Within RPBE//r²SCAN+rVV10, the reaction Al* + 3 F* + 3 Hhfac(g) → Al(hfac)3(g) + 3 HF(g) at the added Al atom (originally bonded to 5 F) on α-AlF3(01-12) with one added AlF3 unit (1.92 nm² cell) (remark: r2SCAN+rVV10 missed its lab check on which materials etch) is found to have a ΔE_rxn per atom removed (overall reaction) of 1.36 eV.
Within ωB97M-V//r²SCAN+rVV10, the reaction Al* + 3 F* + 2 THF(g) → Al vacancy + AlF3(THF)2(g) at a top Al atom (originally bonded to 3 O and 3 F) on fluorinated α-Al2O3(0001) with 15.3 F/nm² (1.37 nm² slab cell) (remark: not checked against measurements) is found to have a ΔE_rxn per atom removed (overall reaction) of 2.13 eV.